Computed values

## H-covered Si(001)-2×1 with unrebonded SB steps, reaction SiHCl3(g) + H* → SiHCl2* + HCl(g) (exchange with a surface group; the two bonds swap partners) at a surface Si atom at a step's edge, 4.73 nm² cell
transition-state theory on r2SCAN+rVV10 results
remark: not checked against measurements
common logarithm of the barrier-crossing frequency per free site, in s⁻¹, from the gas at 1 Torr and 400 °C: -13.9
common logarithm of the barrier-crossing frequency per free site, in s⁻¹, from the gas at 1 Torr and 600 °C: -10.2
common logarithm of the barrier-crossing frequency per free site, in s⁻¹, from the gas at 1 Torr and 800 °C: -7.8
common logarithm of the barrier-crossing frequency per free site, in s⁻¹, from the gas at 1 Torr and 1000 °C: -6.2
lg(k/s⁻¹), adsorbed state → TS, at 400 °C: -4.7
lg(k/s⁻¹), adsorbed state → TS, at 600 °C: -0.8

## reaction 5 Mo((CH3)3CN)2(N(CH3)2)2(g) + 3 SiCl4(g) → Mo5Si3(s) + 10 CH3C(CH2)CH3(g) + 10 CH3NCH2(g) + 4 H2(g) + 5 N2(g) + 12 HCl(g)
RPBE//rev-vdW-DF2 results
remark: this method missed its lab check, putting depositions too far uphill
reaction energy without zero-point or thermal corrections: 18.23 eV
ΔG_rxn (200 °C, each gas at 1 bar): -9.12 eV
ΔG_rxn (300 °C, each gas at 1 bar): -14.03 eV
ΔG_rxn (400 °C, each gas at 1 bar): -18.96 eV

## amorphous In-Ga-Zn-O (In:Ga:Zn = 2:1:2), Zn atom (bonded to 4 O and 1 H; to 4 O without the defect; 1.94 Å from the defect) at interstitial H (charge -1; as H on metal; nearest metals Zn at 1.5 Å, Zn at 1.9 Å, Zn at 2.3 Å, In at 2.7 Å and Zn at 3.3 Å)
HSE06 on r2SCAN geometries results
remark: such values missed their lab check; a learned potential made the glass; usually not the lowest form at this charge; includes a lasting rearrangement of the glass
nuclear quadrupole coupling constant C_Q of ⁶⁷Zn: -19.0 MHz

## bare TiN(100), surface Ti atom (bonded to 5 N, and to C of the adsorbate; level with the adsorbate-free surface's top heavy atom) beside intact adsorbed hexafluoroacetylacetone (enol), coverage 0.86 per nm²
PBEsol ΔSCF on r2SCAN+rVV10 geometries results
remark: its lab check passed, but had no case like this; at best metastable, as a reacted form is lower
Ti 2p3/2 binding energy shift relative to the substrate peak: 0.13 eV

## tetragonal (P42/nmc) ZrO2 with Be on 3.12% of the cation sites and compensating vacancies on 1.56% of the O sites, clamped to the polar phase's (001) plane at -2% biaxial strain, in its own lowest orientation, one quasi-random Zr31BeO63 cell
HSE06 on r2SCAN+rVV10 geometries results
remark: not checked against measurements
theoretical band gap (counting any defect levels): 5.63 eV

## amorphous form of InGaZnO4, O atom (bonded to 1 In and 3 Zn; 3.89 Å from the defect) at interstitial H (charge -1; as a hydroxyl; nearest metals Zn at 2.5 Å, Zn at 2.5 Å, Ga at 2.7 Å, In at 2.9 Å and Ga at 3.0 Å)
r²SCAN results
remark: not checked against measurements; a learned potential made the glass; it may ionize in a larger cell; metals trap two of the electrons, and in HSE06 such forms are almost never as stable as charge +1; without the cell's charged background, about 0.2 eV higher per unit of positive charge; with the core hole its sign may differ
initial-state O 1s core-level binding energy shift relative to the O average in the defect-free film: -0.02 eV
initial-state O 1s core-level binding energy shift relative to the same atom in the defect-free structure: -0.07 eV

## reaction Ti(CF3)Cl3(g) + e⁻ → TiCl3⁻(g) + CF3(g)
ωB97M-V//ωB97X-D3(BJ) results
remark: not checked against measurements
thermochemical onset at 0 K: -0.29 eV

## P21/c HfO2 with 12.5% of the cations replaced by La and 12.5% by Ta, stress-free, one quasi-random Hf24La4Ta4O64 cell
r2SCAN+rVV10 results
ECN(La): 6.6
mean bond length at La sites: 2.350 Å
ECN(Hf): 6.7
mean bond length at Hf sites: 2.134 Å
ECN(Ta): 6.4
mean bond length at Ta sites: 2.043 Å